crystal, case, method, remark, enthalpy at 298 K with respect to the infinitely separated reactants [kJ/mol]
intermediate of the gas-phase ligand exchange Rh(acac)(cod) + BH3 → RhH(cod) + BH2OC(CH3)(CHC(CH3)(O)), "singlet, with both the old and the new bonds; acac: acetylacetonate, cod: 1,5-cyclooctadiene", r2SCAN-D4//ωB97X-D3(BJ), not checked against measurements, -85.9
exit-channel complex of the gas-phase WF6 + Al(C2H5)3 → W(C2H5)F5 + Al(C2H5)2F ligand exchange, 2S+1 = 1, r2SCAN-D4//ωB97X-D3(BJ), not checked against measurements, -134.5
the reactant complex of the gas-phase ligand exchange MoO2I2 + AlH(CH3)2 → MoH(O)2I + Al(CH3)2I, singlet, ωB97M-V//ωB97X-D3(BJ), not checked against measurements, -82.9
the reactant complex of the gas-phase abstraction RhCl(PF3)2 + CH3 → Rh(PF3)2 + CH3Cl, doublet, ωB97M-V//ωB97X-D3(BJ), not checked against measurements, -117.6